Relaxed structures from a DFT study of these cases:
- an O vacancy with added F near the interface of amorphous Al2O3 on amorphous SiO2
- an O vacancy near the interface of amorphous Al2O3 on amorphous SiO2

They can include metastable forms and reference structures, such as a clean host or a free molecule. Learned potentials proposed many of the starting structures, and made any amorphous part.

A periodic cell (Al52O148Si35), relaxed in r2SCAN:
235
Lattice="11 0 0 0 11 0 0 0 24.3453" pbc="T T T"
Al 2.2 8.821 0.085
Al 5.48 0.981 0.184
Al 2.534 2.802 0.191
Si 7.087 7.321 0.301
O 4.027 8.99 0.328
O 0.994 1.999 0.377
O 4.058 1.962 0.533
Si 8.93 5.153 0.477
O 3.256 6.008 0.462
Al 6.072 4.729 0.651
Al 0.357 0.382 0.944
O 1.756 10.279 0.885
Al 10.638 2.957 0.983
Al 9.925 7.755 1.069
O 8.164 8.31 1.088
O 7.75 4.298 1.247
O 9.717 1.54 1.405
O 6.179 6.439 1.365
O 1.875 7.928 1.585
O 9.601 6.076 1.701
O 5.391 0.237 1.832
O 2.66 3.469 1.9
Al 4.539 9.679 1.942
O 5.507 3.809 1.998
Al 2.609 6.425 2.004
Al 4.207 2.716 2.205
O 10.532 8.636 2.388
O 0.038 3.764 2.525
O 5.903 8.645 2.463
Al 7.629 9.139 2.621
Al 1.376 9.401 2.59
O 0.509 0.035 2.749
Al 8.65 1.286 2.74
O 7.714 10.824 2.931
Al 7.103 4.004 3.026
Al 10.158 5.162 3.149
O 3.228 9.87 3.095
O 7.19 2.216 3.217
Al 5.591 6.93 3.166
Al 1.682 3.832 3.339
O 1.558 5.67 3.269
O 3.838 6.693 3.29
Al 6.024 0.848 3.466
O 4.461 1.914 3.767
O 8.674 4.442 3.815
O 6.208 5.318 3.894
O 8.496 8.267 3.899
Al 0.357 0.995 4.147
Al 10.333 8.002 4.099
O 9.664 1.516 4.161
O 1.033 8.617 4.247
O 1.588 2.239 4.257
O 10.19 6.274 4.502
O 3.056 4.186 4.571
O 5.528 10.528 4.614
Al 2.899 5.957 4.712
Al 3.782 10.236 4.72
O 5.976 7.613 4.84
Al 3.22 2.404 5.112
Al 7.581 8.074 5.395
Al 9.278 2.381 5.63
Al 9.053 5.112 5.558
Al 6.088 5.802 5.588
O 3.291 8.817 5.636
O 0.329 10.908 5.574
O 3.059 0.566 5.67
O 10.505 3.652 5.705
Al 1.476 8.453 5.93
O 7.763 6.404 6.046
O 8.093 9.733 6.004
O 6.564 1.306 6.118
O 4.348 6.231 6.093
O 1.824 6.677 6.136
Al 6.52 10.595 6.148
O 8.098 3.557 6.169
O 10.394 8.429 6.185
Al 9.773 10.31 6.46
Al 1.676 0.207 6.691
O 9.47 1.11 6.818
O 3.383 3.012 6.826
O 5.81 4.376 6.77
Al 4.368 8.031 6.764
Al 6.715 2.816 6.942
O 5.794 9.154 6.975
O 9.878 5.588 7.19
Al 10.699 4.052 7.389
Al 4.173 4.61 7.376
O 1.619 9.59 7.424
Al 10.068 7.279 7.544
O 1.196 1.488 7.771
O 1.357 4.329 7.801
Al 1.78 6.032 7.835
O 10.012 10.279 8.243
Al 2.351 2.884 8.344
Al 10.456 1.174 8.38
O 3.433 5.974 8.379
O 3.911 8.677 8.427
O 0.547 7.127 8.514
O 6.538 2.399 8.643
O 9.976 2.954 8.565
O 8.75 7.766 8.634
Al 5.639 9.385 8.795
O 7.21 10.4 8.882
Al 2.409 9.4 9.014
O 4.116 3.78 9.055
Al 8.708 9.527 9.184
O 7.743 4.697 9.284
Al 7.615 6.538 9.421
O 4.951 10.993 9.378
Al 5.917 3.807 9.643
O 6.244 7.805 9.55
Al 6.533 0.934 9.847
Al 8.878 3.412 9.888
O 2.419 10.905 9.925
O 1.78 2.762 10.02
O 10.845 0.872 10.197
Al 3.648 5.332 10.201
O 8.379 1.6 10.341
O 1.684 5.502 10.263
Al 0.712 6.967 10.308
O 5.536 5.376 10.382
O 1.885 8.312 10.38
O 9.016 10.025 10.815
Al 1.572 1.225 10.864
Al 4.083 10.897 10.938
O 5.939 2.651 11.001
Si 9.465 0.53 11.05
O 10.114 4.043 11.059
O 3.969 6.925 11.14
O 7.784 6.714 11.158
Al 5.816 7.013 11.208
O 10.303 7.335 11.179
Al 1.356 3.995 11.331
O 5.9 0.153 11.553
O 3.257 4.188 11.694
Si 2.963 8.08 11.654
O 3.776 9.415 11.806
O 3.124 1.042 11.957
O 7.862 3.914 12.079
Si 9.041 7.102 12.143
O 0.88 2.22 12.309
Si 6.506 3.116 12.458
Si 9.394 4.323 12.528
O 9.708 0.842 12.599
O 0.918 4.975 12.739
O 6.013 7.832 12.74
O 2.032 7.451 12.803
O 9.322 5.812 13.081
Si 6.171 0.356 13.156
Si 3.799 4.11 13.234
O 5.433 4.081 13.209
O 8.593 8.26 13.154
O 6.899 1.806 13.32
Si 10.653 1.926 13.363
Si 3.326 1.159 13.59
Si 1.721 6.046 13.613
O 9.853 3.288 13.654
Si 7.079 8.519 13.725
O 6.975 10.145 13.803
O 4.75 0.491 13.912
O 3.296 2.736 13.955
O 3.168 5.378 14.036
O 2.249 0.284 14.406
O 10.971 1.34 14.813
O 0.791 6.515 14.82
O 6.942 7.949 15.232
Si 1.144 0.539 15.567
Si 0.062 6.548 16.238
O 0.585 10.198 16.23
O 9.896 5.431 16.403
O 10.367 7.987 16.51
O 1.789 1.431 16.715
Si 6.901 7.934 16.843
O 1.217 6.3 17.325
O 5.473 7.353 17.343
Si 10.79 9.313 17.327
O 7.181 9.483 17.348
O 7.881 6.78 17.416
O 8.228 1.257 17.567
O 1.76 3.76 17.716
Si 8.884 5.551 17.677
O 8.19 4.072 17.857
O 3.239 8.298 18.006
O 9.559 10.096 17.999
Si 1.875 2.211 18.103
Si 8.058 10.674 18.078
Si 1.932 5.248 18.297
O 3.497 5.679 18.323
Si 4.285 7.111 18.38
Si 8.027 2.595 18.53
O 0.71 8.892 18.576
O 3.313 1.919 18.785
O 9.769 6.051 18.945
O 6.523 2.345 19.119
Si 2.22 8.919 19.089
O 0.766 1.662 19.178
O 2.625 10.441 19.341
O 7.38 10.889 19.556
O 1.152 5.243 19.726
O 9.057 2.558 19.807
Si 3.354 0.749 19.907
O 4.772 7.226 19.942
Si 6.349 1.045 20.096
O 4.88 0.4 20.164
Si 10.702 5.779 20.243
O 2.372 8.005 20.415
Si 0.825 1.401 20.804
O 9.78 4.783 21.113
O 2.418 1.237 21.166
Si 9.625 3.204 21.198
Si 3.716 7.49 21.158
O 0.02 6.963 21.251
O 10.988 0.145 21.364
O 0.126 2.67 21.506
O 6.556 1.581 21.586
O 4.267 8.744 22.033
O 3.485 6.228 22.124
O 9.866 9.001 22.117
O 8.637 2.872 22.428
O 8.533 0.255 22.495
Si 0.002 7.913 22.535
Si 9.985 10.552 22.518
Si 7.68 1.603 22.73
O 1.473 8.473 22.926
O 2.683 3.962 23.299
Si 5.034 9.181 23.348
Si 3.642 5.249 23.42
O 5.418 10.704 23.385
O 5.208 4.809 23.545
O 6.277 8.167 23.586
O 7.986 6.156 23.928
O 10.486 7.229 23.91
O 10.48 10.592 24.032
O 6.958 1.798 24.161
O 10.053 4.196 24.282
